DFT results

formula	case	theory	remark	lg(r_net / s⁻¹) per site, competing pathways excluded, T = 150 °C	lg(r_net / s⁻¹) per site, competing pathways excluded, T = 250 °C	lg(r_net / s⁻¹) per site, competing pathways excluded, T = 350 °C
a-HfO2 (6.7 OH/nm²)	reaction [C6H6N]* + HfCp(OMe)3 → OMe* + [C6H6N]Hf(C5H5)(OMe)2 (HfCp(OMe)3 = (cyclopentadienyl)trimethoxohafnium) at a full inhibitor layer of aniline (bound by aniline + OH* → C6H6N* + H2O; 4.2 per nm²), surface cell area 1.19 nm², p = 10 Pa	transition-state theory on rev-vdW-DF2//r²SCAN+rVV10	not checked against measurements; one patch of a glass that a learned potential made; with estimated vibrations	-22.4	-19.5	-17.4